{"formula": "orthorhombic AlO6Sb3(010) surface", "sg": "Cmc21", "xc": "r2SCAN+rVV10", "remark": "the crystal distorts in a learned potential", "semi-local DFT electron affinity (EA) [eV]": 2.91, "ionisation energy I at the semilocal level [eV]": 6.31}
{"formula": "orthorhombic Au2SSe2Sn(100) surface", "sg": "Cmc21", "xc": "r2SCAN+rVV10", "remark": "the crystal distorts in a learned potential", "semi-local DFT electron affinity (EA) [eV]": 5.01, "ionisation energy I at the semilocal level [eV]": 5.10}
{"formula": "chalcopyrite As2SiZn(110) surface", "xc": "r2SCAN+rVV10", "semi-local DFT electron affinity (EA) [eV]": 3.85, "ionisation energy I at the semilocal level [eV]": 5.20}
{"formula": "rhombohedral AlB6O18Sr6Y(3-2-12) surface", "sg": "R-3", "xc": "DFT (r2SCAN)", "remark": "about 2.4 eV less on a face of like energy", "semi-local DFT electron affinity (EA) [eV]": 0.69, "ionisation energy I at the semilocal level [eV]": 6.43}